First-principles data

With r2SCAN meta-GGA, we obtain for hexagonal Ti4ZnB6 in P-6m2 a formation energy of -0.92 eV/atom.

Calculations on cubic Sr2AlRhO6 in Fm-3m (wavelength: 555, thickness: 200) with PBEsol, from the optical spectrum yield a plasma energy of the free electrons of 2.25 eV.

Calculations on tetragonal BeGa2SnAs4 in I-42m with r2SCAN meta-GGA yield a density of 5.23 g/cm³ and a cohesive energy of 3.37 eV/atom.

With r2SCAN meta-GGA, we obtain for trigonal Li63Al8N8 in P3m1 a density of 0.86 g/cm³, an energy above competing phases of 28 meV/atom, a cohesive energy of 2.41 eV/atom and a states at Fermi level of 0.37 per eV per atom.